{"formula": "MgNi2Ga", "case": "(110) film, about 8 Å thick, with In for the outermost Ga", "xc": "LDA", "remark": "doubtful", "near-Fermi-level density of states (DOS, window half-width ≈ 0.2 eV) [states/eV per atom]": 0.471}
{"formula": "V3S2", "sg": "I4/mmm", "xc": "HSE06+D3(BJ)", "near-Fermi-level density of states (DOS, window half-width ≈ 0.2 eV) [states/eV per atom]": 0.522}
{"formula": "(110) TiTa2Mo3 surface", "sg": "P4/mmm", "case": "film thickness 4.5 Å", "xc": "r²SCAN", "near-Fermi-level density of states (DOS, window half-width ≈ 0.2 eV) [states/eV per atom]": 1.336}
{"formula": "BaAgBi", "sg": "P-6m2", "xc": "r²SCAN", "near-Fermi-level density of states (DOS, window half-width ≈ 0.2 eV) [states/eV per atom]": 0.047}